Formula & Space group & Theory & CH$_{4}$ adsorption energy ΔE$_{ads}$ in the molecular state from r2SCAN [eV] \\
\hline
ZrTiGe (001) surface & P4/nmm & r²SCAN & -0.19 \\
ThAl$_{4}$C$_{4}$ (130) surface & I4/m & r²SCAN & -0.16 \\